Simulation summary

LaH2Cl, neutral H vacancy (6-fold site) in a sheet, 72-atom cell, from the pure elements by HSE (remark: doubtful: it includes the strain energy of another functional's geometry) => formation energy 1.13 eV
BaIrAlO6 [P312], neutral argon interstitial, 54-atom cell, from the pure elements by HSE (remark: doubtful: it includes the strain energy of another functional's geometry) => formation energy 2.83 eV
AgCrTiS4 [I2_12_12_1], neutral silver vacancy, 28-atom cell, from the pure elements by N12 (remark: doubtful: it includes the strain energy of another functional's geometry) => formation energy 0.61 eV
Ca2Cu2AsSb [P-6m2], neutral native arsenic interstitial, 24-atom cell, from the pure elements by GGA-PBEsol => formation energy 1.44 eV
SnGe4Si [Pm], neutral Sn vacancy (next to 4 Ge), 24-atom cell, from the pure elements by r²SCAN => formation energy 2.43 eV
La2NiGeO6 [C2/m], neutral antisite nickel on the lanthanum sublattice, 30-atom cell, from the pure elements by HSE (remark: not the ground state; doubtful: it includes the strain energy of another functional's geometry) => formation energy 7.77 eV
In6AsSb5 [C2], neutral antimony vacancy (site 2 of 5), 36-atom cell, from the pure elements by LDA (remark: doubtful: it includes the strain energy of another functional's geometry) => formation energy 2.61 eV
Sr3PbTe4 [P4/mmm], neutral lead vacancy, 32-atom cell, from the pure elements by r²SCAN-L (remark: doubtful: it includes the strain energy of another functional's geometry) => formation energy 2.76 eV
BaAuZn2Ga [I4mm], neutral Au vacancy, 25-atom cell, from the pure elements by PET-OMAD-S (machine-learned potential) => formation energy 1.68 eV
Cs3KAg2Sb2 [Pm], neutral antisite potassium on the cesium sublattice (site 3 of 3), 32-atom cell, from the pure elements by HSE => formation energy 0.11 eV
TaNbN [P-3m1], neutral nitrogen vacancy (next to 6 Ta), 24-atom cell, from the pure elements by HSE (remark: doubtful: it includes the strain energy of another functional's geometry) => formation energy 2.67 eV
La3FeGa3Ge2 [P31m], neutral hydrogen interstitial, 27-atom cell, from the pure elements by HSE (remark: doubtful: it includes the strain energy of another functional's geometry) => formation energy -3.48 eV
Ga3AlP3Sb [R3m], neutral Sb vacancy, 32-atom cell, from the pure elements by r²SCAN (remark: doubtful) => formation energy 2.21 eV
Ag4Al3 [P1], neutral boron interstitial, 28-atom cell, Al-rich by SevenNet-l3i5 (machine-learned potential) => formation energy 1.17 eV
YZnAsO [R-3m], neutral O interstitial, 32-atom cell, from the pure elements by r²SCAN+D3(BJ) => formation energy -2.12 eV
GaAl6P3As4 [Imm2], neutral aluminum vacancy (site 1 of 6), 28-atom cell, from the pure elements by vdW-DF (remark: doubtful: it includes the strain energy of another functional's geometry) => formation energy 3.77 eV